First-principles data

Crystal & Functional & Remark & Average nearest-neighbor bond length [angstrom] & Formation energy [eV atom⁻¹] \\
\hline
amorphous 71.8SiO$_{2}$–17.3B$_{2}$O$_{3}$–10.9K$_{2}$O (mol%) & r²SCAN+rVV10 & a learned potential made the glass & 1.930 & -2.79 \\
amorphous Si$_{0.67}$B$_{0.19}$Ba$_{0.14}$O$_{0.575}$N$_{0.794}$ & r²SCAN+rVV10 & a learned potential made the glass & 2.004 & -1.83 \\
amorphous 66.7SiO$_{2}$–20K$_{2}$O–6.7Al$_{2}$O$_{3}$–6.7B$_{2}$O$_{3}$ (mol%) & r²SCAN+rVV10 & a learned potential made the glass & 2.156 & -2.83 \\
amorphous Si$_{0.5}$B$_{0.22}$Mg$_{0.18}$Al$_{0.1}$O$_{1.207}$N$_{0.302}$ & r²SCAN+rVV10 & a learned potential made the glass & 1.718 & -2.48 \\